Relaxed structures from a DFT study of As on B's site at the coherent twin boundary on (111) in BP (F-43m); a rotation twin

They can include metastable forms, forms that only their symmetry keeps from distorting, and reference structures, such as a clean host or a free molecule. Many lattices were held, and may come from another functional. Learned potentials proposed many of the starting structures, and made any amorphous part.

A periodic cell with the fault and a point defect at one site (1 As, 167 B and 168 P atoms), relaxed in r2SCAN:
336
Lattice="9.6139 -5.5506 0 0 11.1011 0 0 0 36.678" pbc="T T T"
P 4.8 -2.771 1.923
P 8.011 -2.775 1.931
P 0.001 0 1.939
P 3.206 0 1.931
P 6.41 0 1.934
P 1.604 2.775 1.931
P 4.815 2.779 1.925
P 8.013 2.774 1.932
P 0.001 5.541 1.923
P 3.206 5.551 1.934
P 6.409 5.552 1.932
P 1.603 8.324 1.931
B 6.398 -3.694 2.568
B 1.603 -0.925 2.59
B 4.806 -0.924 2.585
B 8.012 -0.927 2.585
B 0.001 1.85 2.59
B 3.215 1.855 2.571
B 6.412 1.851 2.586
B 1.604 4.623 2.585
B 4.81 4.626 2.586
B 8.013 4.626 2.591
B 0.001 7.387 2.568
B 3.204 7.402 2.585
P 6.386 -3.688 4.523
P 4.806 -0.922 4.548
P 8.008 -0.928 4.548
P 6.412 1.849 4.549
P 3.225 1.861 4.527
P 1.605 4.622 4.548
P 4.808 4.627 4.549
P 0 7.373 4.524
P 3.201 7.399 4.548
P 9.613 -3.698 4.555
P 8.011 4.624 4.556
P 1.604 10.173 4.554
B 7.979 -4.606 5.16
B 6.403 -1.845 5.2
B 1.627 0.939 5.165
B 4.812 0.927 5.201
B 8.009 0.917 5.201
B -0.001 3.704 5.207
B 3.209 3.703 5.201
B 6.406 3.698 5.208
B 1.604 6.467 5.2
B 4.799 6.476 5.201
B 0.001 9.213 5.16
B 3.208 9.248 5.207
P 7.725 -4.451 7.072
P 1.855 1.07 7.088
P 0.009 8.915 7.073
P 3.21 -1.854 7.17
P 6.382 -1.82 7.166
P 4.838 0.932 7.166
P 7.999 0.891 7.166
P 0 3.706 7.17
P 3.227 3.723 7.166
P 6.408 3.699 7.17
P 1.615 6.436 7.166
P 4.771 6.481 7.167
B 4.806 -2.774 7.826
B 7.976 -2.712 7.833
B 3.265 -0.002 7.833
B 6.402 0 7.829
B 7.98 2.717 7.832
B 1.631 2.828 7.833
B 4.808 2.775 7.825
B 0.001 5.548 7.826
B 3.202 5.543 7.829
As 9.592 5.537 7.783
B 6.344 5.551 7.832
B 1.64 8.263 7.833
P 4.806 -2.776 9.811
P 7.997 -2.768 9.816
P 3.215 0.005 9.817
P 6.406 0 9.812
P 1.612 2.78 9.817
P 4.805 2.774 9.811
P 8.011 2.762 9.816
P 0 5.549 9.811
P 3.202 5.547 9.812
P 6.397 5.556 9.815
P 1.602 8.309 9.817
P 0.001 0 10.064
B 7.978 -4.606 10.501
B 9.613 -1.852 10.466
B 6.402 -1.847 10.478
B 1.635 0.943 10.504
B 4.81 0.928 10.478
B 8.011 0.918 10.476
B 3.209 3.701 10.478
B 6.409 3.7 10.465
B 1.602 6.467 10.478
B 4.801 6.478 10.476
B 0.001 9.211 10.501
B 3.204 9.25 10.466
P 3.205 -1.851 12.431
P 6.406 -1.848 12.438
P 4.81 0.927 12.439
P 8.012 0.921 12.437
P 0 3.701 12.431
P 3.209 3.701 12.438
P 6.409 3.7 12.43
P 1.603 6.471 12.438
P 4.804 6.477 12.437
P 7.998 -4.617 12.458
P 1.618 0.933 12.46
P 0.001 9.234 12.458
B 6.397 -3.693 13.102
B 1.606 -0.927 13.091
B 4.806 -0.924 13.088
B 8.011 -0.927 13.088
B 0.001 1.854 13.091
B 3.218 1.857 13.104
B 6.412 1.85 13.088
B 1.604 4.623 13.088
B 4.809 4.627 13.088
B 8.009 4.623 13.09
B 0.001 7.386 13.102
B 3.203 7.4 13.088
P 6.406 -3.698 15.058
P 1.605 -0.926 15.053
P 4.807 -0.925 15.051
P 8.013 -0.926 15.051
P 0.001 1.852 15.053
P 3.211 1.853 15.059
P 6.411 1.851 15.051
P 1.603 4.624 15.051
P 4.809 4.626 15.051
P 8.011 4.625 15.053
P 0.001 7.395 15.058
P 3.205 7.402 15.051
B 4.805 -2.774 15.708
B 8.012 -2.775 15.706
B 0.001 0 15.703
B 3.207 0.001 15.707
B 6.41 0 15.703
B 1.605 2.776 15.707
B 4.811 2.777 15.709
B 8.013 2.774 15.706
B 0.001 5.547 15.708
B 3.206 5.551 15.703
B 6.41 5.551 15.706
B 1.603 8.325 15.706
P 4.807 -2.774 17.669
P 8.013 -2.775 17.668
P 0.002 0 17.666
P 3.206 0 17.668
P 6.411 0.001 17.666
P 1.604 2.776 17.668
P 4.81 2.777 17.669
P 8.013 2.776 17.668
P 0.001 5.549 17.669
P 3.206 5.551 17.666
P 6.411 5.551 17.668
P 1.604 8.326 17.668
B 8.013 -4.625 18.32
B 3.206 -1.85 18.322
B 6.41 -1.849 18.32
B 1.604 0.925 18.32
B 4.809 0.926 18.32
B 8.013 0.925 18.32
B 0.002 3.7 18.322
B 3.207 3.701 18.32
B 6.412 3.701 18.322
B 1.604 6.476 18.32
B 4.808 6.476 18.32
B 0.002 9.251 18.32
P 8.014 -4.625 20.282
P 3.206 -1.85 20.283
P 6.411 -1.849 20.282
P 1.604 0.925 20.282
P 4.809 0.926 20.282
P 8.013 0.925 20.282
P 0.002 3.7 20.283
P 3.207 3.701 20.282
P 6.412 3.701 20.283
P 1.604 6.476 20.281
P 4.809 6.476 20.282
P 0.002 9.252 20.282
B 6.411 -3.7 20.935
B 1.604 -0.925 20.935
B 4.809 -0.924 20.935
B 8.013 -0.925 20.935
B 0.002 1.85 20.935
B 3.207 1.851 20.935
B 6.411 1.851 20.935
B 1.604 4.626 20.935
B 4.809 4.626 20.935
B 8.014 4.626 20.935
B 0.002 7.401 20.934
B 3.206 7.401 20.935
P 6.411 -3.7 22.896
P 1.604 -0.924 22.897
P 4.809 -0.924 22.896
P 8.014 -0.925 22.896
P 0.002 1.851 22.896
P 3.207 1.851 22.896
P 6.411 1.851 22.896
P 1.604 4.626 22.896
P 4.809 4.626 22.896
P 8.014 4.626 22.896
P 0.002 7.401 22.896
P 3.207 7.401 22.896
B 4.809 -2.775 23.549
B 8.014 -2.775 23.549
B 0.002 0.001 23.55
B 3.207 0.001 23.549
B 6.411 0.001 23.549
B 1.604 2.776 23.549
B 4.809 2.776 23.549
B 8.013 2.776 23.549
B 0.002 5.551 23.549
B 3.207 5.551 23.549
B 6.411 5.551 23.549
B 1.604 8.326 23.549
P 4.809 -2.775 25.509
P 8.014 -2.775 25.509
P 0.002 0.001 25.509
P 3.207 0.001 25.509
P 6.411 0.001 25.509
P 1.604 2.776 25.509
P 4.809 2.776 25.51
P 8.014 2.776 25.509
P 0.002 5.551 25.509
P 3.207 5.551 25.509
P 6.411 5.551 25.509
P 1.604 8.326 25.509
B 8.014 -4.625 26.164
B 3.207 -1.85 26.164
B 6.411 -1.85 26.164
B 1.604 0.926 26.164
B 4.809 0.926 26.164
B 8.014 0.926 26.164
B 0.002 3.701 26.164
B 3.207 3.701 26.164
B 6.411 3.701 26.164
B 1.604 6.476 26.164
B 4.809 6.476 26.164
B 0.002 9.252 26.164
P 8.014 -4.625 28.148
P 3.207 -1.85 28.149
P 6.411 -1.85 28.148
P 1.604 0.926 28.148
P 4.809 0.926 28.148
P 8.013 0.926 28.148
P 0.002 3.701 28.149
P 3.207 3.701 28.148
P 6.411 3.701 28.149
P 1.604 6.476 28.148
P 4.809 6.476 28.148
P 0.002 9.251 28.148
B 4.809 -2.775 28.807
B 8.014 -2.775 28.807
B 0.002 0.001 28.806
B 3.207 0.001 28.807
B 6.411 0.001 28.807
B 1.605 2.776 28.807
B 4.809 2.776 28.807
B 8.014 2.776 28.807
B 0.002 5.551 28.807
B 3.207 5.551 28.806
B 6.411 5.551 28.807
B 1.604 8.327 28.807
P 4.809 -2.775 30.766
P 8.013 -2.775 30.765
P 0.002 0 30.764
P 3.206 0.001 30.765
P 6.411 0.001 30.765
P 1.604 2.776 30.765
P 4.809 2.776 30.765
P 8.013 2.776 30.765
P 0.002 5.551 30.765
P 3.207 5.551 30.765
P 6.411 5.551 30.765
P 1.604 8.326 30.765
B 6.411 -3.7 31.419
B 1.604 -0.924 31.418
B 4.809 -0.924 31.418
B 8.013 -0.924 31.418
B 0.002 1.85 31.418
B 3.207 1.851 31.419
B 6.411 1.851 31.418
B 1.604 4.626 31.418
B 4.809 4.626 31.418
B 8.014 4.626 31.418
B 0.002 7.401 31.419
B 3.207 7.401 31.418
P 6.411 -3.7 33.38
P 1.604 -0.924 33.379
P 4.809 -0.924 33.379
P 8.013 -0.925 33.379
P 0.002 1.85 33.378
P 3.206 1.851 33.38
P 6.411 1.851 33.379
P 1.604 4.626 33.379
P 4.809 4.626 33.379
P 8.014 4.626 33.379
P 0.002 7.401 33.38
P 3.206 7.401 33.379
B 8.014 -4.625 34.033
B 3.206 -1.849 34.03
B 6.411 -1.849 34.033
B 1.604 0.925 34.033
B 4.809 0.926 34.033
B 8.013 0.926 34.033
B 0.002 3.7 34.03
B 3.206 3.701 34.033
B 6.412 3.701 34.031
B 1.605 6.476 34.033
B 4.809 6.476 34.033
B 0.002 9.252 34.034
P 8.013 -4.626 35.995
P 3.204 -1.849 35.991
P 6.41 -1.85 35.995
P 1.603 0.925 35.995
P 4.809 0.926 35.995
P 8.013 0.925 35.995
P 0.002 3.698 35.99
P 3.207 3.7 35.995
P 6.412 3.701 35.991
P 1.604 6.475 35.995
P 4.808 6.476 35.995
P 0.002 9.252 35.995
B 4.804 -2.773 36.643
B 8.014 -2.776 36.647
B 3.205 0 36.648
B 6.411 0 36.649
B 1.603 2.775 36.647
B 4.812 2.777 36.644
B 8.013 2.776 36.648
B 0.002 5.546 36.643
B 3.206 5.551 36.649
B 6.412 5.55 36.648
B 1.604 8.327 36.648
B 0.002 0 36.651

A periodic cell with the fault and a point defect at one site (1 As, 167 B and 168 P atoms), relaxed in r2SCAN:
336
Lattice="9.6139 -5.5506 0 0 11.1011 0 0 0 36.678" pbc="T T T"
P 9.612 -5.549 1.932
P 4.804 -2.774 1.928
P 8.009 -2.774 1.93
P 3.202 0.001 1.932
P 6.406 0.002 1.928
P 9.611 0.001 1.928
P 1.6 2.776 1.932
P 4.804 2.777 1.93
P 8.01 2.777 1.928
P 3.202 5.551 1.927
P 6.407 5.553 1.928
P 1.6 8.327 1.93
B 6.405 -3.698 2.58
B 9.612 -3.7 2.587
B 1.6 -0.922 2.587
B 4.805 -0.924 2.582
B 8.007 -0.923 2.58
B 9.612 1.85 2.58
B 3.201 1.851 2.587
B 6.408 1.853 2.58
B 1.6 4.627 2.582
B 4.806 4.628 2.58
B 8.009 4.627 2.582
B 3.202 7.4 2.58
P 6.403 -3.697 4.539
P 4.806 -0.925 4.543
P 8.005 -0.922 4.539
P 9.612 1.847 4.539
P 3.202 1.852 4.55
P 6.41 1.853 4.539
P 1.6 4.628 4.542
P 4.808 4.629 4.539
P 8.008 4.626 4.543
P 3.202 7.397 4.539
P 9.611 -3.699 4.55
P 1.6 -0.924 4.55
B 6.407 -1.849 5.199
B 9.605 -1.844 5.19
B 1.6 0.926 5.214
B 4.812 0.929 5.189
B 8.009 0.927 5.195
B 3.208 3.707 5.189
B 6.407 3.701 5.199
B 9.61 3.694 5.19
B 1.6 6.477 5.199
B 4.805 6.477 5.195
B 8.002 6.479 5.19
B 3.204 9.244 5.189
P 9.598 -1.833 7.144
P 4.824 0.929 7.143
P 3.215 3.716 7.143
P 9.605 3.683 7.144
P 7.99 6.48 7.144
P 3.21 9.232 7.144
P 6.406 -1.849 7.163
P 1.601 0.926 7.194
P 8.009 0.927 7.156
P 6.408 3.702 7.164
P 1.599 6.475 7.163
P 4.805 6.476 7.156
B 8.009 -2.775 7.816
B 3.247 -0.026 7.779
B 6.414 0.001 7.819
B 9.607 0.008 7.819
B 1.599 2.827 7.779
B 4.803 2.775 7.815
B 8.006 2.77 7.818
B 9.57 5.527 7.781
B 3.206 5.557 7.819
B 6.4 5.552 7.818
B 1.6 8.327 7.816
B 4.809 8.319 7.819
P 3.491 -0.172 9.696
P 1.596 3.11 9.697
P 9.34 5.394 9.704
P 8.008 -2.775 9.801
P 6.442 -0.004 9.808
P 9.598 0.035 9.806
P 4.804 2.775 9.8
P 7.989 2.75 9.807
P 6.375 5.546 9.807
P 3.216 5.582 9.807
P 1.6 8.325 9.801
P 4.828 8.297 9.806
As 1.61 0.931 10.437
B 6.41 -1.852 10.467
B 9.576 -1.794 10.471
B 4.868 0.927 10.471
B 8.011 0.929 10.474
B 9.584 3.647 10.471
B 6.404 3.699 10.466
B 3.235 3.754 10.471
B 1.6 6.48 10.467
B 4.808 6.476 10.473
B 7.949 6.479 10.471
B 3.234 9.192 10.471
P 6.413 -1.852 12.43
P 9.609 -1.841 12.433
P 4.813 0.925 12.433
P 8.01 0.926 12.434
P 3.206 3.708 12.433
P 6.404 3.699 12.43
P 9.608 3.695 12.434
P 1.602 6.482 12.43
P 4.806 6.476 12.434
P 8.003 6.475 12.434
P 3.209 9.244 12.433
P 1.6 0.926 12.723
B 6.406 -3.699 13.091
B 9.579 -3.68 13.125
B 4.81 -0.927 13.086
B 8.009 -0.922 13.091
B 9.612 1.849 13.091
B 3.237 1.87 13.125
B 6.41 1.851 13.091
B 1.601 4.63 13.086
B 4.807 4.628 13.091
B 8.007 4.624 13.087
B 3.205 7.398 13.091
B 1.602 10.138 13.124
P 6.407 -3.699 15.056
P 9.597 -3.69 15.079
P 4.809 -0.926 15.051
P 8.009 -0.923 15.056
P 3.221 1.86 15.079
P 6.411 1.852 15.055
P 1.602 4.629 15.051
P 4.809 4.627 15.055
P 8.009 4.625 15.051
P 0 7.399 15.055
P 3.205 7.399 15.055
P 1.602 10.157 15.079
B 4.806 -2.775 15.707
B 7.998 -2.766 15.725
B 3.209 -0.002 15.71
B 6.409 0.001 15.707
B 1.602 2.781 15.71
B 4.82 2.783 15.725
B 8.012 2.776 15.707
B 9.61 5.549 15.709
B -0.001 5.55 15.707
B 3.205 5.551 15.707
B 6.409 5.552 15.707
B 1.603 8.311 15.725
P 4.807 -2.774 17.67
P 8.006 -2.771 17.679
P 3.207 -0.001 17.672
P 6.409 0.001 17.67
P 1.603 2.778 17.672
P 4.814 2.779 17.679
P 8.013 2.776 17.67
P 9.613 5.55 17.672
P 0.001 5.55 17.67
P 3.205 5.55 17.67
P 6.411 5.551 17.67
P 1.603 8.319 17.679
B 8.011 -4.624 18.326
B 3.205 -1.851 18.326
B 6.407 -1.848 18.329
B 1.603 0.925 18.322
B 4.809 0.926 18.326
B 8.012 0.926 18.323
B -0.001 3.702 18.326
B 3.207 3.701 18.326
B 6.414 3.703 18.329
B 1.603 6.472 18.329
B 4.808 6.476 18.323
B 0.001 9.25 18.326
P 8.012 -4.625 20.287
P 3.206 -1.85 20.287
P 6.408 -1.849 20.289
P 1.603 0.926 20.285
P 4.808 0.926 20.287
P 8.012 0.926 20.285
P 0.001 3.701 20.287
P 3.206 3.701 20.287
P 6.412 3.702 20.288
P 1.603 6.474 20.289
P 4.808 6.476 20.285
P 0.001 9.251 20.287
B 6.409 -3.7 20.939
B 1.603 -0.925 20.939
B 4.807 -0.924 20.941
B 8.012 -0.924 20.939
B 0.001 1.851 20.939
B 3.205 1.85 20.939
B 6.411 1.851 20.939
B 1.603 4.625 20.941
B 4.808 4.626 20.939
B 8.013 4.626 20.941
B 0.001 7.4 20.939
B 3.205 7.4 20.939
P 6.409 -3.7 22.9
P 1.603 -0.924 22.9
P 4.807 -0.924 22.901
P 8.012 -0.924 22.9
P 0 1.851 22.9
P 3.205 1.851 22.9
P 6.41 1.851 22.9
P 1.603 4.625 22.901
P 4.807 4.626 22.9
P 8.012 4.626 22.901
P 0 7.401 22.9
P 3.205 7.401 22.9
B 4.807 -2.775 23.553
B 8.012 -2.775 23.552
B 0 0.001 23.553
B 3.205 0.001 23.553
B 6.409 0.001 23.553
B 1.602 2.775 23.553
B 4.807 2.776 23.552
B 8.012 2.776 23.553
B 0 5.551 23.553
B 3.205 5.551 23.553
B 6.41 5.551 23.553
B 1.602 8.326 23.552
P 4.806 -2.774 25.513
P 8.011 -2.774 25.512
P 0 0.001 25.513
P 3.204 0.001 25.513
P 6.409 0.001 25.513
P 1.602 2.776 25.513
P 4.806 2.776 25.512
P 8.011 2.776 25.512
P 0 5.551 25.512
P 3.204 5.551 25.513
P 6.409 5.551 25.512
P 1.602 8.327 25.512
B 8.011 -4.625 26.167
B 3.204 -1.849 26.167
B 6.409 -1.849 26.167
B 1.602 0.926 26.167
B 4.806 0.926 26.167
B 8.011 0.926 26.167
B -0.001 3.701 26.167
B 3.204 3.701 26.167
B 6.409 3.701 26.167
B 1.602 6.476 26.167
B 4.806 6.476 26.167
B -0.001 9.252 26.167
P 8.01 -4.625 28.151
P 3.203 -1.849 28.151
P 6.408 -1.849 28.151
P 9.612 -1.849 28.151
P 1.601 0.926 28.151
P 4.805 0.926 28.151
P 8.01 0.926 28.151
P 3.203 3.701 28.151
P 6.408 3.701 28.151
P 9.612 3.701 28.151
P 1.601 6.477 28.151
P 4.806 6.477 28.151
B 9.612 -5.55 28.809
B 4.805 -2.774 28.809
B 8.01 -2.774 28.809
B 3.203 0.001 28.809
B 6.408 0.001 28.809
B 9.612 0.001 28.809
B 1.601 2.776 28.809
B 4.805 2.776 28.809
B 8.01 2.776 28.809
B 3.203 5.552 28.809
B 6.408 5.552 28.809
B 1.601 8.327 28.809
P 9.612 -5.55 30.767
P 4.805 -2.774 30.767
P 8.01 -2.774 30.767
P 3.203 0.001 30.767
P 6.407 0.001 30.767
P 9.612 0.001 30.767
P 1.6 2.776 30.767
P 4.805 2.777 30.767
P 8.009 2.776 30.767
P 3.203 5.552 30.767
P 6.407 5.552 30.767
P 1.6 8.327 30.767
B 6.407 -3.699 31.419
B 9.612 -3.699 31.42
B 1.6 -0.924 31.419
B 4.805 -0.924 31.42
B 8.009 -0.924 31.42
B 3.203 1.851 31.419
B 6.407 1.851 31.42
B 9.612 1.851 31.419
B 1.6 4.627 31.419
B 4.805 4.627 31.419
B 8.009 4.627 31.419
B 3.202 7.402 31.42
P 6.407 -3.699 33.38
P 9.612 -3.699 33.38
P 1.6 -0.924 33.38
P 4.804 -0.924 33.38
P 8.009 -0.924 33.38
P 3.202 1.851 33.38
P 6.406 1.852 33.38
P 9.611 1.852 33.38
P 1.6 4.627 33.38
P 4.804 4.627 33.38
P 8.009 4.627 33.38
P 3.202 7.402 33.38
B 8.009 -4.624 34.033
B 3.202 -1.848 34.033
B 6.407 -1.849 34.033
B 9.612 -1.849 34.033
B 1.6 0.927 34.033
B 4.804 0.927 34.033
B 8.009 0.927 34.033
B 3.202 3.702 34.033
B 6.406 3.702 34.033
B 9.611 3.702 34.033
B 1.6 6.477 34.033
B 4.804 6.477 34.033
P 8.009 -4.624 35.994
P 3.202 -1.848 35.994
P 6.407 -1.849 35.994
P 9.612 -1.849 35.994
P 1.6 0.927 35.995
P 4.804 0.926 35.994
P 8.009 0.927 35.993
P 3.202 3.701 35.994
P 6.406 3.702 35.994
P 9.611 3.702 35.994
P 1.6 6.477 35.994
P 4.804 6.477 35.993
B 9.612 -5.549 36.648
B 4.804 -2.774 36.646
B 8.01 -2.774 36.647
B 3.202 0.002 36.648
B 6.406 0.002 36.646
B 9.611 0.001 36.646
B 1.6 2.777 36.648
B 4.804 2.776 36.647
B 8.01 2.777 36.646
B 3.202 5.552 36.645
B 6.407 5.552 36.646
B 1.6 8.328 36.647

A periodic cell with the fault and a point defect at one site (1 As, 167 B and 168 P atoms), relaxed in r2SCAN:
336
Lattice="9.6139 -5.5506 0 0 11.1011 0 0 0 36.678" pbc="T T T"
P 4.806 -2.776 1.929
P 7.991 -2.761 1.905
P 0.001 0.001 1.934
P 3.208 0 1.932
P 6.411 0.004 1.929
P 1.604 2.779 1.932
P 4.83 2.789 1.906
P 8.015 2.776 1.93
P -0.001 5.55 1.929
P 3.209 5.55 1.929
P 6.412 5.554 1.93
P 1.604 8.302 1.905
B 9.588 -3.682 2.539
B 3.232 1.866 2.541
B 1.605 10.144 2.539
B 6.405 -3.698 2.584
B 4.811 -0.926 2.588
B 8.009 -0.919 2.583
B 6.416 1.853 2.583
B 1.604 4.63 2.588
B 4.812 4.631 2.583
B 8.011 4.625 2.589
B -0.001 7.397 2.584
B 3.208 7.396 2.583
P 9.328 -3.527 4.448
P 1.609 9.844 4.448
P 7.988 -0.897 4.55
P 6.44 1.858 4.55
P 3.471 2.005 4.456
P 3.216 7.368 4.55
P 4.812 -0.927 4.554
P 9.603 1.821 4.551
P 1.603 4.632 4.554
P 4.828 4.65 4.55
P 8.01 4.625 4.554
P 6.377 7.407 4.551
B 6.407 -1.848 5.209
B 9.585 -1.788 5.214
As 1.591 0.92 5.155
B 4.867 0.92 5.214
B 8.008 0.926 5.209
B 9.58 3.649 5.214
B 6.412 3.703 5.208
B 3.229 3.756 5.214
B 1.603 6.474 5.209
B 4.805 6.473 5.209
B 7.949 6.473 5.214
B 3.243 9.196 5.214
P 6.405 -1.849 7.172
P 9.606 -1.843 7.175
P 4.813 0.928 7.176
P 8.009 0.926 7.172
P 3.209 3.706 7.176
P 6.41 3.702 7.172
P 9.611 3.693 7.175
P 1.6 6.473 7.172
P 4.806 6.475 7.172
P 8.002 6.479 7.175
P 3.206 9.242 7.175
P 1.601 0.926 7.416
B 8.007 -2.773 7.832
B 6.41 0 7.833
B 9.609 0.005 7.833
B 4.808 2.777 7.832
B 8.008 2.772 7.833
B 3.205 5.553 7.833
B 6.404 5.551 7.833
B 1.601 8.322 7.832
B 4.808 8.322 7.833
B 3.232 -0.017 7.861
B 1.6 2.809 7.861
B 9.583 5.534 7.862
P 8.009 -2.775 9.819
P 3.218 -0.01 9.843
P 6.41 -0.001 9.819
P 9.611 0.004 9.819
P 1.6 2.793 9.843
P 4.805 2.775 9.819
P 8.007 2.773 9.819
P 6.404 5.549 9.818
P 9.596 5.541 9.843
P 3.203 5.553 9.819
P 1.6 8.325 9.819
P 4.808 8.323 9.819
B 6.408 -1.851 10.479
B 9.606 -1.843 10.486
B 1.6 0.925 10.479
B 4.813 0.926 10.486
B 8.009 0.925 10.479
B 3.208 3.707 10.486
B 6.406 3.7 10.479
B 9.609 3.692 10.486
B 1.6 6.476 10.479
B 4.805 6.475 10.479
B 8.001 6.477 10.486
B 3.206 9.242 10.486
P 6.408 -1.85 12.439
P 9.61 -1.848 12.443
P 1.601 0.925 12.442
P 4.808 0.926 12.443
P 8.01 0.925 12.439
P 3.206 3.702 12.443
P 6.408 3.7 12.439
P 9.612 3.697 12.443
P 1.601 6.475 12.439
P 4.805 6.475 12.439
P 8.007 6.477 12.443
P 3.204 9.247 12.443
B 6.406 -3.7 13.094
B 9.611 -3.7 13.093
B 4.806 -0.926 13.093
B 8.008 -0.924 13.094
B 9.612 1.848 13.094
B 3.205 1.851 13.093
B 6.409 1.851 13.094
B 1.601 4.626 13.093
B 4.807 4.626 13.094
B 8.01 4.625 13.092
B 3.203 7.398 13.094
B 1.601 10.174 13.093
P 6.408 -3.7 15.054
P 1.602 -0.926 15.054
P 4.807 -0.926 15.054
P 8.01 -0.925 15.055
P -0.001 1.85 15.054
P 3.205 1.85 15.054
P 6.41 1.85 15.054
P 1.602 4.625 15.054
P 4.807 4.625 15.054
P 8.011 4.625 15.054
P 0 7.399 15.054
P 3.204 7.399 15.054
B 4.806 -2.776 15.707
B 8.011 -2.776 15.707
B 0 -0.001 15.706
B 3.204 -0.001 15.706
B 6.409 0 15.707
B 1.602 2.775 15.706
B 4.807 2.775 15.707
B 8.012 2.775 15.707
B 0 5.55 15.707
B 3.204 5.55 15.707
B 6.409 5.55 15.707
B 1.602 8.325 15.707
P 4.807 -2.776 17.668
P 8.012 -2.776 17.668
P 0 -0.001 17.667
P 3.205 -0.001 17.667
P 6.409 -0.001 17.668
P 1.603 2.775 17.667
P 4.807 2.775 17.668
P 8.012 2.775 17.668
P 0 5.55 17.668
P 3.205 5.55 17.668
P 6.41 5.55 17.668
P 1.603 8.325 17.668
B 8.012 -4.626 18.32
B 3.205 -1.851 18.32
B 6.409 -1.851 18.32
B 1.603 0.924 18.32
B 4.807 0.924 18.32
B 8.012 0.924 18.32
B 0 3.699 18.32
B 3.205 3.699 18.32
B 6.41 3.7 18.32
B 1.603 6.475 18.32
B 4.807 6.475 18.32
B 0.001 9.25 18.32
P 8.013 -4.627 20.281
P 3.206 -1.851 20.281
P 6.41 -1.851 20.281
P 1.603 0.924 20.281
P 4.808 0.924 20.281
P 8.013 0.924 20.281
P 0.001 3.699 20.281
P 3.206 3.699 20.281
P 6.41 3.699 20.281
P 1.603 6.474 20.281
P 4.808 6.475 20.281
P 0.001 9.25 20.281
B 6.41 -3.702 20.934
B 1.603 -0.926 20.934
B 4.808 -0.926 20.934
B 8.013 -0.926 20.934
B 0.001 1.849 20.934
B 3.206 1.849 20.934
B 6.41 1.849 20.934
B 1.603 4.624 20.934
B 4.808 4.624 20.934
B 8.013 4.624 20.934
B 0.001 7.4 20.934
B 3.206 7.4 20.934
P 6.411 -3.702 22.895
P 1.604 -0.926 22.894
P 4.809 -0.926 22.895
P 8.013 -0.926 22.894
P 0.002 1.849 22.895
P 3.206 1.849 22.895
P 6.411 1.849 22.895
P 1.604 4.624 22.895
P 4.809 4.624 22.895
P 8.013 4.624 22.895
P 0.002 7.4 22.895
P 3.206 7.4 22.894
B 4.809 -2.777 23.547
B 8.013 -2.777 23.547
B 0.002 -0.001 23.547
B 3.206 -0.001 23.547
B 6.411 -0.001 23.547
B 1.604 2.774 23.547
B 4.809 2.774 23.547
B 8.013 2.774 23.547
B 0.002 5.549 23.547
B 3.206 5.549 23.547
B 6.411 5.549 23.547
B 1.604 8.325 23.547
P 4.809 -2.776 25.507
P 8.014 -2.776 25.507
P 0.003 -0.001 25.507
P 3.207 -0.001 25.507
P 6.412 -0.001 25.507
P 1.605 2.774 25.507
P 4.809 2.774 25.507
P 8.014 2.774 25.507
P 0.003 5.549 25.507
P 3.207 5.55 25.507
P 6.412 5.549 25.507
P 1.605 8.325 25.507
B 8.014 -4.627 26.161
B 3.207 -1.851 26.161
B 6.412 -1.851 26.161
B 1.605 0.924 26.16
B 4.809 0.924 26.161
B 8.014 0.924 26.161
B 0.003 3.699 26.161
B 3.207 3.699 26.161
B 6.412 3.699 26.161
B 1.605 6.475 26.161
B 4.809 6.475 26.161
B 0.002 9.25 26.161
P 8.015 -4.626 28.145
P 3.208 -1.851 28.145
P 6.412 -1.851 28.145
P 1.605 0.924 28.144
P 4.81 0.924 28.145
P 8.015 0.924 28.145
P 0.003 3.7 28.145
P 3.208 3.7 28.145
P 6.412 3.699 28.145
P 1.605 6.475 28.145
P 4.81 6.475 28.145
P 0.003 9.25 28.145
B 4.81 -2.776 28.803
B 8.015 -2.776 28.803
B 0.004 0 28.803
B 3.207 0 28.802
B 6.413 -0.001 28.803
B 1.605 2.774 28.803
B 4.81 2.775 28.803
B 8.015 2.775 28.803
B 0.003 5.55 28.803
B 3.208 5.55 28.803
B 6.412 5.55 28.803
B 1.605 8.325 28.803
P 4.81 -2.775 30.761
P 8.015 -2.775 30.762
P 0.004 0 30.761
P 3.207 0 30.76
P 6.412 0 30.761
P 1.606 2.775 30.76
P 4.81 2.775 30.762
P 8.015 2.775 30.761
P 0.003 5.55 30.761
P 3.208 5.55 30.761
P 6.413 5.55 30.761
P 1.606 8.326 30.762
B 6.412 -3.701 31.414
B 1.606 -0.925 31.415
B 4.809 -0.924 31.411
B 8.015 -0.925 31.414
B 0.004 1.85 31.415
B 3.208 1.85 31.414
B 6.413 1.85 31.414
B 1.606 4.624 31.412
B 4.81 4.626 31.414
B 8.016 4.626 31.412
B 0.003 7.401 31.414
B 3.208 7.401 31.414
P 6.412 -3.699 33.375
P 1.606 -0.924 33.376
P 4.808 -0.923 33.371
P 8.014 -0.924 33.375
P 0.004 1.851 33.376
P 3.207 1.851 33.376
P 6.413 1.851 33.375
P 1.606 4.624 33.371
P 4.811 4.626 33.375
P 8.017 4.627 33.372
P 0.003 7.401 33.375
P 3.208 7.401 33.375
B 8.015 -4.625 34.028
B 3.208 -1.849 34.028
B 6.408 -1.847 34.023
B 1.606 0.926 34.031
B 4.81 0.926 34.028
B 8.015 0.926 34.029
B 0.004 3.701 34.028
B 3.208 3.701 34.028
B 6.416 3.703 34.024
B 1.606 6.472 34.023
B 4.81 6.476 34.029
B 0.003 9.252 34.028
P 8.013 -4.623 35.989
P 3.207 -1.851 35.989
P 6.405 -1.845 35.981
P 1.605 0.926 35.996
P 4.811 0.927 35.989
P 8.015 0.926 35.992
P 0.001 3.702 35.989
P 3.209 3.702 35.989
P 6.419 3.706 35.982
P 1.605 6.468 35.981
P 4.81 6.477 35.992
P 0.003 9.25 35.989
B 4.808 -2.773 36.644
B 8.003 -2.767 36.626
B 0.003 0.001 36.648
B 3.209 0.001 36.646
B 6.411 0.002 36.644
B 1.605 2.777 36.646
B 4.821 2.783 36.627
B 8.016 2.777 36.644
B 0.003 5.55 36.644
B 3.208 5.55 36.644
B 6.414 5.553 36.644
B 1.605 8.313 36.626
